Computed values

Task: estimate the DFT-PBEsol result for Nb substituting for V in TiV2Si6 (space group C222) (1 in 8).
Answer: substitution energy E_sub -0.10 eV